Computed values

At the r2SCAN level, S at the bcc Mo Σ19 (116)[1-10] symmetric tilt boundary (one solute per 0.61 nm² of boundary area) (remark: this method missed its lab check) shows a segregation energy from a substitutional site in bulk Mo (negative if bound) (most stable site) of -3.31 eV.
According to RPBE, interfacial Re in the Mo(110)/Si3N4(0001) coincidence interface (beta polymorph of Si3N4) (1.05 nm² of interface per solute atom, surface cell ratio 15:2, relative rotation 19.5°, residual Si3N4 strain 3.6% / 1.5%) (remark: not checked against measurements; an idealized interface, with no sites tried inside the Si3N4) has a segregation energy from a substitutional site in bulk Mo (negative if bound) (most stable site) of -0.42 eV.
According to PBEsol, Ag at the Mo(110)/α-Al2O3(0001) coincidence interface with Al-terminated α-Al2O3 (0.77 nm² of interface per solute atom, surface cell ratio 11:4, relative rotation 7.1°, residual Al2O3 strain 2.4% / -3.9%) (remark: not checked against measurements; an idealized interface, with no sites tried inside the Al2O3; the cell's two interfaces act on each other across the thin layer) has a segregation energy from a substitutional site in bulk Mo (negative if bound) (most stable site) of -1.24 eV.
According to PBEsol, Si at the Mo(110)/TiN(111) coincidence interface with Ti-terminated TiN (0.98 nm² of interface per solute atom, surface cell ratio 14:13, relative rotation 0.8°, residual TiN strain 0.2% / -2.7%) (remark: not checked against measurements; an idealized interface, with no sites tried inside the TiN) has a segregation energy from a substitutional site in bulk Mo (negative if bound) (most stable site) of -0.40 eV.
According to r2SCAN, Al at the coincidence interface of Mo(110) with Ru(0001) (substituting on the most open Mo site, one solute atom per 1.05 nm², matched at 15:16 surface cells, rotated by 24.7°, Ru strained by 3% and 0.9%) (remark: not checked against measurements; an idealized interface, with no sites tried inside the Ru) has a segregation energy from a substitutional site in bulk Mo (negative if bound) of -0.19 eV.
At the r2SCAN level, the Al impurity at the Mo(110)/bcc-Ta(110) coincidence-site-lattice interface (A = 0.63 nm² per solute, coincidence lattice of 9:8 surface meshes, azimuthal rotation 19.5°, Ta strained by 1.1% and 1.1%) (remark: not checked against measurements; an idealized interface, with no sites tried inside the Ta; an atom of the conductor has entered the other material) shows a segregation energy from a substitutional site in bulk Mo (negative if bound) (most stable site) of 0.04 eV.